DFT results

| Crystal | Symmetry | Case | Theory | Remark | Result |
|---|---|---|---|---|---|
| the reaction SiH2N(CH3)2* → N(CH3)2* + SiH2* on Si-terminated PtSi(011) (axes b < a < c) | - | - | optB88-vdW//rev-vdW-DF2 | not checked against measurements | energy change of the surface reaction, each species adsorbed on its own 0.14 eV |
| amorphous In-Zn oxide (In:Zn = 1:1) | - | O atom (neighbours Zn at 1.96 Å (which has 4 O), Zn at 2.02 Å (4 O), In at 2.26 Å (5 O), In at 2.27 Å (6 O); 2.52 Å from the defect) at an O vacancy (charge +2; the missing O was bonded to 2 In and 1 Zn; nearest metals In at 2.1 Å, Zn at 2.2 Å, In at 2.3 Å, Zn at 2.9 Å and In at 2.9 Å) | r2SCAN ΔSCF | not checked against measurements; a learned potential made the glass; without the cell's charged background, about 0.2 eV higher per unit of positive charge | O 1s core-level binding energy shift relative to the O average in the defect-free film 0.34 eV |
| gas-phase dissociation HfCpBr → HfBr + Cp | - | - | ωB97M-V//ωB97X-D3(BJ) | not checked against measurements; a ground state's spin is unsure; spin-contaminated | dissociation energy at 0 K 4.68 eV |
| gaseous Rh(OH)2⁺ | - | singlet, cation of: dihydroxorhodium | ωB97X-D3(BJ) | a ground state's spin is unsure | q_Hirshfeld(Rh) 0.95 e; Hirshfeld charge on each OH ligand 0.03 e |
| amorphous InGaZnO4 of low density (4.75 g/cm³) | - | 96 O atoms, defect-free, quenched sample 7 | r2SCAN with semicore states | such values missed their lab check; a learned potential made the glass | mean absolute ¹⁷O NQCC (C_Q) over all O nuclei 4.19 MHz; average magnitude of C_Q(¹⁷O) for the 66 O atoms bonded to 3 metals 4.78 MHz; average magnitude of C_Q(¹⁷O) for the 30 O atoms bonded to 4 metals 2.90 MHz |
| Ge-alloyed polar Pca2₁ ZrO2 with Ge on 6.25% of cation sites | - | clamped to the polar phase's (111) plane at 0% biaxial strain, in its own lowest orientation, one quasi-random Zr30Ge2O64 cell | DFT-r2SCAN | not checked against measurements | total energy relative to the ferroelectric orthorhombic (Pca2_1) film 0.0 meV per formula unit |
| TiN (100), bare | - | MoCl5 adsorbed on a full inhibitor layer of acetylacetone (enol) (bound by Hacac → C5H7O2* + ½ H2; 3.4 per nm²), less one molecule per cell,, 1.78 nm² cell, gas at 10 Pa | transition-state theory on rev-vdW-DF2//r2SCAN+rVV10 | not checked against measurements; with estimated vibrations | log10 of the equilibrium site occupancy (fraction of sites) by the intact molecule at 400 °C, neglecting reactions 0.0 |
| polar Pca2₁ Hf0.5Zr0.5O2 containing Gd on 6.25% of cation sites together with compensating O-site vacancies on 1.56% of O sites | - | (001) film at -1% biaxial strain, one quasi-random Hf15Zr15Gd2O63 cell, uniform polarization reversal with the polar and spacer layers swapping roles | r2SCAN+rVV10 | 4f levels left out | cell volume per cation at the saddle point 33.49 Å^3; theoretical bandgap (at the transition state) 4.0 eV |
| HfO2 | Pca21 | interstitial H, in the lowest form on its migration path | DFT-HSE06 | not checked against measurements | relaxation volume in charge state -1 with the Fermi level at the valence band maximum 3.3 Å^3; relaxation volume at charge -1, Fermi level at the bottom of the conduction band 1.9 Å^3 |
| gas-phase reaction W(C2Me2)(CO)5 → W(C2Me2)(CO)4 + CO | - | C2Me2: 2-butyne | a collision-limit estimate on ωB97M(2)//PBE0-D3(BJ) | not checked against measurements | log10 of the upper-bound first-order rate constant (s⁻¹) in the high-pressure limit at 200 °C 8.5; log10 of the upper-bound first-order rate constant (s⁻¹) in the high-pressure limit at 300 °C 10.0; log10 of the upper-bound first-order rate constant (s⁻¹) in the high-pressure limit at 400 °C 11.0 |
| hexagonal La2O3 | P-3m1 | V_{O}-V_{O}, charge -2, spin 1, on the O site with 6 La at a mean 2.73 Å and the O site with 4 La at a mean 2.39 Å, about Cs symmetry, nucleus: O with 4 La at 2.32 to 2.43 Å, 4.58 Å from the atom with the most spin, mean of 2 alike | r2SCAN on HSE06 geometries | in a test radical the isotropic part was over 25% off the all-electron value | isotropic hyperfine interaction with the oxygen-17 nucleus -1.04 MHz; ¹⁷O dipolar hyperfine coupling T (A∥ = a_iso + 2T) -2.06 MHz |
| interstitial hydrogen near the interface of a HfO2/SiO2 stack on Si0.75Ge0.25(001) strained to the Si lattice | - | 0.4 Å into the Si0.75Ge0.25 from interface 4, the lower (001) face of Si0.75Ge0.25 against SiO2, bonded to 2 Si at charge +1, bonded to 1 Si at charge -1 | DFT-r2SCAN | one site in one model; one charge is only metastable; its depth differs with its charge; the same calculation in HSE06 missed its lab check | trap energy E_T − E_V for the +1/-1 transition, with respect to the Si0.75Ge0.25 valence band -0.28 eV; trap energy E_T − E_V for the 0/-1 transition, with respect to the Si0.75Ge0.25 valence band -1.03 eV |
| gas-phase dissociative ionization e⁻ + CF3COMe → CF3C(O)CH2 + H⁺ + 2 e⁻ | - | parent molecule: 1,1,1-trifluoroacetone | ωB97M-V//ωB97X-D3(BJ) | - | 0 K thermochemical threshold energy 17.51 eV |
| HfI4 on the bare (010) surface of orthorhombic NiSi (Pnma, b the shortest lattice parameter) | - | coverage 0.89 per nm², intact | r2SCAN+rVV10 | partly dissociated, with a bond stretched by over 18%; the thin slab distorts; the surface is metastable, as it has a lower form; at best metastable, as a reacted form is lower in r2SCAN+rVV10 | E_def(surface) 0.45 eV; deformation energy of the adsorbate 4.69 eV; adsorbate-surface interaction energy E_int at the adsorbed geometry -8.11 eV; dispersion component of the adsorption energy from the nonlocal correlation functional -1.03 eV; adsorption ΔZPE 0.01 eV; highest-frequency harmonic mode of the adsorbate 164 1/cm |
| the gas-phase dissociative ionization e⁻ + CFBrI2 → CFBrI + I⁺ + 2 e⁻ | - | - | B2GP-PLYP-D3(BJ)//ωB97X-D3(BJ) | this method's mean absolute error is over its lab check's limit | 0 K thermochemical threshold energy 12.10 eV |
| gaseous HfH⁺ | - | singlet, cation of: hafnium monohydride | ωB97M-V//ωB97X-D3(BJ) | spin-contaminated | electronic energy difference (triplet minus singlet) 0.26 eV |
| amorphous In-Ga-O with In:Ga = 3:1 | - | O atom (bonded to 2 In and 1 Ga at 1.83 to 2.19 Å), defect-free, quenched sample 1 | DFT-r2SCAN | such values missed their lab check; a learned potential made the glass | ¹⁷O quadrupole coupling C_Q (eQV_zz/h) 4.88 MHz; asymmetry η_Q of the quadrupole coupling tensor 0.39 |
| β-Si3N4 | - | point defect Ge_{N}, on the N site with 3 Si neighbours at a mean 1.74 Å, net spin 1 μB at charge -2 and 0 μB at charge -3 | HISS | it has rearranged away from the named sites; one charge is never the lowest (negative U); such values missed their lab check | vertical absorption energy for exciting an electron from the defect at charge -3 to the conduction band 2.66 eV; E_em for hole capture at q = -3 (vertical, if radiative) 3.97 eV |
| CoAl | Pm-3m | APB on (112), with a shift of 1/2[11-1], after sliding sideways from the ideal structure | LDA on r2SCAN geometries | the same calculation in r2SCAN missed its lab check | fault energy per unit area 1415 mJ/m² |
| bare TiSi2 (001) substrate (C54 phase) | - | Cl atom (bonded to Al, and to Ti of the surface; one of 3 alike) of intact adsorbed AlCl3, coverage 0.64 per nm² | r2SCAN+rVV10 | the thin slab distorts; the surface is metastable, as it has a lower form; at best metastable, as a reacted form is lower; a bond of the surface opens | bonded Cl–Al distance 2.33 Å; Cl–Ti bond length to the surface 2.52 Å; Δz above the uppermost heavy atom of the adsorbate-free surface 2.3 Å |
| a single Al adatom on Co(0001) | - | unreacted with the surface | r2SCAN+rVV10 | this method missed its lab check | E_bind vs. free atom (> 0 if bound) 3.92 eV |
| Si(100)-(2×1), with one H on each dimer atom | - | band of the antisymmetric Si-Cl stretch of Cl bonded to Si (2 modes per cell) at the reacting site after the step Si-H* + SiCl4 → Si-SiCl3* + HCl, 1.2 nm² cell | DFT-PBEsol | the product may have lower forms | average bond length for the stretching mode 2.054 Å |
| an O vacancy holding two H in amorphous In-Ga-Zn oxide (In:Ga:Zn = 4:2:3) | - | mean over sites | DFT-HSE06 | a learned potential made the glass; not checked against measurements | vacancy-filling energy per H relative to H2 gas, with charge 0 empty and 0 filled and the Fermi energy at the conduction-band minimum (negative if favorable) 0.25 eV; vacancy-filling energy per H relative to H2 gas, with charge +2 empty and 0 filled and the Fermi energy at the conduction-band minimum (negative if favorable) 0.37 eV |
| interstitial C at the asymmetric 35.4° grain boundary (1 -4 1)/(-11 -4 5) (Σ27) in bcc Mo | - | site ranked 43 of 67 from the most stable by a learned potential, 0.79 solute atoms per nm² | LAK + Landauer transport | the same calculation in r2SCAN missed its lab check on pure metals' clean boundaries | Δγ_GB (specific resistance change from the clean GB) 0.114 fΩ m²; resistance–area product (RA) 1.11 fΩ m²; mean probability of electron backscattering into the (1 -4 1) grain for incidence from that grain 57.0 %; mean probability of electron backscattering into the (-11 -4 5) grain for incidence from that grain 56.2 %; area-normalised Landauer conductance, G/A 0.5099 ×10¹⁵ S/m² |